{"formula": "BaCa3Rh", "sg": "P6_3/mmc", "xc": "DFT-r2SCAN", "electric field gradient (EFG) V_zz at barium nuclei [×10²¹ V/m²]": -0.15, "η of the EFG at Ba": 0.00, "Ba quadrupolar coupling magnitude [MHz]": 0.873, "highest NQR transition frequency for Ba [MHz]": 0.437, "electric field gradient (EFG) V_zz at calcium nuclei [×10²¹ V/m²]": -2.06, "η of the EFG at Ca": 0.68}
{"formula": "AgAuSn", "sg": "R-3m", "xc": "DFT-r2SCAN", "electric field gradient (EFG) V_zz at gold nuclei [×10²¹ V/m²]": -2.35, "η of the EFG at Au": 0.00, "Au quadrupolar coupling magnitude [MHz]": 31.1, "highest NQR transition frequency for Au [MHz]": 15.5}
{"formula": "PtAu2Zn8", "sg": "C2/m", "xc": "DFT-r2SCAN", "electric field gradient (EFG) V_zz at platinum nuclei [×10²¹ V/m²]": -13.7, "η of the EFG at Pt": 0.37, "electric field gradient (EFG) V_zz at gold nuclei [×10²¹ V/m²]": 9.89, "η of the EFG at Au": 0.50, "Au quadrupolar coupling magnitude [MHz]": 131, "highest NQR transition frequency for Au [MHz]": 68.1}
{"formula": "SrIrPdSi2", "sg": "I-4m2", "xc": "DFT-r2SCAN", "electric field gradient (EFG) V_zz at iridium nuclei [×10²¹ V/m²]": -11.7, "η of the EFG at Ir": 0.00}
{"formula": "WPd6Pt2", "sg": "C2/m", "xc": "DFT-r2SCAN", "electric field gradient (EFG) V_zz at platinum nuclei [×10²¹ V/m²]": -9.29, "η of the EFG at Pt": 0.31}
{"formula": "Ir2HfAl", "sg": "P4/mmm", "xc": "DFT-r2SCAN", "electric field gradient (EFG) V_zz at iridium nuclei [×10²¹ V/m²]": -4.23, "η of the EFG at Ir": 0.00, "Ir quadrupolar coupling magnitude [MHz]": 83.4, "highest NQR transition frequency for Ir [MHz]": 41.7, "electric field gradient (EFG) V_zz at hafnium nuclei [×10²¹ V/m²]": -8.63}
{"formula": "KY2OsO6", "sg": "P2_1/c", "xc": "DFT-r2SCAN", "electric field gradient (EFG) V_zz at osmium nuclei [×10²¹ V/m²]": -20.8, "η of the EFG at Os": 0.50, "Os quadrupolar coupling magnitude [MHz]": 433, "highest NQR transition frequency for Os [MHz]": 225}
{"formula": "AgCoIrF6", "sg": "P-31c", "xc": "r²SCAN+U", "electric field gradient (EFG) V_zz at iridium nuclei [×10²¹ V/m²]": -4.92, "η of the EFG at Ir": 0.00, "Ir quadrupolar coupling magnitude [MHz]": 97.1, "highest NQR transition frequency for Ir [MHz]": 48.5}